Task: estimate the BEEF-vdW result for Ta2NiSi2 in C2/m.
Answer: V/N 14.2 Å^3/atom

Task: estimate the PET-OMat-S+D3(BJ) (machine-learned potential) result for Br2Cl4Rb2Ti in I4/mmm, tetragonal.
Answer: V/N 28.9 Å^3/atom

Task: estimate the PET-OMat-S (machine-learned potential) result for ordered Ga0.6Al0.4P0.6Sb0.4 in Cm, monoclinic.
Answer: V/N 24.4 Å^3/atom

Q: What does GGA-PBEsol give for Sc2Te in C2/m?
A: The V/N is 25.4 Å^3/atom.

Q: What does r²SCAN give for barium indium germanide (Ba3In2Ge2) in Immm, orthorhombic?
A: The V/N is 34.7 Å^3/atom.

Q: What does SG4 give for CdCuMg3Si2Zn2 in Amm2, orthorhombic?
A: The V/N is 16.9 Å^3/atom.

Task: estimate the GGA-PBEsol result for HfTaGe in Pnma.
Answer: V/N 17.8 Å^3/atom

Q: What does SevenNet-0 (machine-learned potential) give for hafnium iron germanide (HfFeGe) in I4/mmm, tetragonal?
A: The V/N is 15.6 Å^3/atom.